Calculated properties

| Compound | Space group | Functional | Remark | Result |
|---|---|---|---|---|
| RuAl2 | Fddd | PBEsol | - | modulus of rigidity (Hill average) 109.8 GPa; Young's modulus (Voigt–Reuss–Hill average) 273.8 GPa; energy difference ΔE with respect to the I4/mmm phase -28.21 meV/atom; Hill-averaged Poisson ratio 0.246; polycrystalline longitudinal sound velocity 7.221 km s⁻¹; polycrystalline shear wave velocity 4.189 km s⁻¹ |
| MgYAlPb2 | P3m1 | r²SCAN | - | E_f -0.29 eV/atom |
| ZnRhMg | #6 | HISS | - | density of states within about 0.2 eV of the Fermi energy 0.258 states/eV per atom |
| Ba4As2ClBr | P2/m | r²SCAN | - | lowest zone-center optical phonon frequency (negative if imaginary) 46.88 cm-1 |
| HfSi2C3 | P3m1 | HSE06 | - | calculated E_g 1.83 eV |
| In4HgAs4S | #160 | HSE06 | - | calculated E_g 0.32 eV |
| Mn2CuAs2O8 | #2 | TPSSh | doubtful | calculated E_g 0.98 eV |
| Cs2Sb2STe3 | #1 | MACE-MPA-0 (machine-learned potential) | - | E_f -0.61 eV/atom |